First-principles data

compound, symmetry, system, method, remark, electron work function [eV]
monoclinic SnNbVS₆, Cm, "two-dimensional (2D) nanosheet, 2L", DFT (r2SCAN), doubtful, 6.06
orthorhombic Ti₃MoN₂, Imm2, "(010) facet, t_film = 4.1 Å", DFT-PBEsol, -, 3.33
Al, -, "slab model of the (110) surface, ≈10 Å thick, Al → Ni substitution at the outermost Al sites", DFT-PBE, -, 4.50
trigonal CuFeOSe, P3m1, "(112̄0) facet, t_film = 7.0 Å", DFT (r2SCAN), not the ground state, 5.38